Calculated properties

We ran r²SCAN on SrGe2O5 [Cmce] and found that its mass density is 5.68 g cm⁻³, its decomposition energy ΔEd (compound minus competing phases) is 19 meV per atom and its atomization energy per atom is 5.21 eV per atom. We ran GGA-PBEsol on rock-salt HfN [Fm-3m] and found that its logarithmically averaged phonon energy ħω_log is 25.7 meV, its λL (clean limit) is 28 nm, its coherence length ξ of the defect-free superconductor is 122 nm, its superconducting gap anisotropy on the Fermi surface is 44 % and its product λ⟨ω²⟩ of EPC constant and mean square phonon frequency is 1095 meV². When MgSc2O4 (magnesium scandium oxide) [Fd-3m] is calculated with HSE, the calculated lowest direct bandgap is 5.75 eV, the mass density is 3.54 g cm⁻³ and the decomposition energy ΔEd (compound minus competing phases) is 38 meV per atom. We ran Meep, on r2SCAN on Pr2B5 [C2/c] and found that its contrast of the reticle's dense line/space pattern is 96.6 % and its best focus (BF) difference between two pitches on the photomask is 5.8 nm. When the (101) facet of YCu2Si2 (yttrium copper silicide) [I4/mmm] is calculated with GGA-PBEsol, the workfunction is 3.2 eV. When the (010) facet of Sn6S5 (tin sulfide) [C2/m] is calculated with r2SCAN+rVV10, the E_surf is 0.3 J m⁻². We ran an index that was given by hand on Zn2SiS4 [I-42m] (gap: HSE06, wavelength: 193, period: 100, width: 30, height: 150) (remark: with an index that was given by hand) and found that its extinction ratio of the wire grid at 193 nm is 37.0 dB, its optical transmission through the wire-grid polarizer (WGP) at 193 nm is 25 %, its n (film, λ = 193 nm) is 2.41 and its film extinction coefficient at 193 nm is 1.35. We ran GGA-PBEsol on the (0001) facet of Ti-Nb-Mo compound TiNb4Mo3 [R-3m] and found that its E_surf is 2.7 J m⁻². We ran HSE on Ba2CdAs2 (barium cadmium arsenide) [Cmc21] and found that its calculated band-gap energy is 1.0 eV. When CaSnGeO5 [C2/c] is calculated with DD-r2SCANH with spin-orbit coupling, the calculated band-gap energy is 6.0 eV. When Nd2GeO5 [P21/c] (temperature: 300) is calculated with Boltzmann equation in the hybrid HSE06, the average κL at room temperature (HSE06, BTE) is 1.74 W m⁻¹ K⁻¹, the smallest eigenvalue of κ_lat (HSE06, phonon BTE, T = 300 K) is 1.49 W m⁻¹ K⁻¹, the lattice thermal conductivity anisotropy ratio κ_max/κ_min at room temperature (BTE, HSE06) is 1.31, the mode-averaged relative phonon linewidth ⟨Γ/ω⟩ (HSE06 + BTE, 300 K) is 3.30 % and the coherence fraction κC/κL at room temperature (HSE06, BTE) is 28.77 %. We ran r²SCAN on Heusler Co2NbAl [Fm-3m] and found that its mass density is 7.56 g cm⁻³, its decomposition energy ΔEd (compound minus competing phases) is -123 meV per atom, its atomization energy per atom is 5.31 eV per atom and its density of states at the Fermi level is 0.20 per eV per atom.